Simulation summary

Calculations on GaAlNP (P3m1, no. 156) with SevenNet-0 (machine-learned potential) yield a bulk modulus K of 89 GPa.

Calculations on O_{N} (site 1 of 5) in ordered Ga0.2Al0.8N (R3m, no. 160) (doped with 5% oxygen) with DFT-PBEsol (remark: doubtful) yield a theoretical largest spacing between adjacent energy levels near the Fermi level of 2.561 eV.

Calculations on Bi substituting for Ta in TaW2MoN4 (P-3m1) (1 in 4) with r2SCAN+rVV10 yield a density of states within about 0.4 eV of the Fermi energy of 0.418 states/eV per atom.

With revPBE, we obtain for B2NP (11-20) (P3m1, no. 156) (d_slab = 8.6 Å) an electron affinity of 3.68 eV.

With DFT-PBE, we obtain for ordered Mg0.6Zn0.4O (110) (I4/mmm, no. 139) (d_slab = 6.4 Å) an electron affinity of 2.73 eV.

Calculations on the (110) surface of IrNi2Cu (Pmmm) (8.5 Å film) with WC (remark: doubtful: it includes the strain energy of another functional's geometry) yield a surface energy per unit area of 2.22 J/m2.

Calculations on Sb_{Se} (next to 3 Pt) in HfPtSe4 (P-3m1, no. 164) (doped with 25% antimony) with vdW-DF yield a density of states within about 0.4 eV of the Fermi energy of 0.498 states/eV per atom.

With DFT-PBEsol, we obtain for Ru_{Ir} (next to 2 Ir, 2 Ni and 6 Si) in Ir2PtNiSi4 (Pm, no. 6) (site fraction 1/8) a substitution energy of 0.40 eV.